How well do first-principles methods describe hexagonal TlNiF3 (P63/mmc)?

Net moment: calculated: r²SCAN+U 0.134 μB/atom; DFT-r2SCAN 0.134 μB/atom | experiment: 0.084 μB (saturation moment per atom, 6H, 77 K)